Computed values

amorphous SiO2 film surface with an areal OH density of 4.1/nm², reaction WF6 → WF5* + F* at a full inhibitor layer of acetic acid (bound by AcOH + OH* → C2H3O2* + H2O; 3.4 per nm²), 1.45 nm² supercell, gas pressure 10 Pa | transition-state theory on r2SCAN+rVV10 (remark: not checked against measurements; one patch of a glass that a learned potential made; other bonds change too; the product can fall back, so it assumes a further step that takes 1 s; the slab has a lower form; with estimated vibrations) | log10 of the net rate per site in s⁻¹ at 250 °C, ignoring competing reactions -11.9 | log10 of the net rate per site in s⁻¹ at 400 °C, ignoring competing reactions -12.4 | log10 of the net rate per site in s⁻¹ at 550 °C, ignoring competing reactions -12.8